Compound  System  Method  Remark  Result
elementary step cyclo[C(CH₂CH₃)CH₂CH₂CH₂CH₂CH₂]* → cyclo[C(CH₂CH₃)CH₂CH₂CH₂CH₂CH]* + H* on the Ru(0001) surface  -  rev-vdW-DF2  not checked against measurements  surface reaction energy ΔE, each adsorbate in its own cell -0.62 eV
elementary step CH₃OH* → CH₂OH* + H* on Br-covered Mo(110) with 6.2 preadsorbed Br atoms per nm²  1.12 nm² cell  r2SCAN+rVV10//rev-vdW-DF2  not checked against measurements  surface reaction energy ΔE, each adsorbate in its own cell -0.07 eV
amorphous SiO₂ with 4.1 OH/nm²  reaction C6H4N3* + H2O → benzotriazole + OH* at a full inhibitor layer of benzotriazole (bound by benzotriazole + OH* → C6H4N3* + H2O; 2.1 per nm²), 1.45 nm² cell  HSE06-D3(BJ)//r2SCAN+rVV10  r2SCAN+rVV10 missed its lab check on layers' densities and losses; one patch of a glass that a learned potential made; the slab has a lower form  ΔE_rxn (separated reactants → adsorbed products) -0.98 eV; energy of the separated products relative to the separated reactants -0.17 eV; desorption energy of the gaseous by-product 0.81 eV